PET-OMat-S (machine-learned potential) gives ordered RuGe₀.₂₅Si₀.₇₅ in R3, rhombohedral a formation energy of -0.51 eV per atom.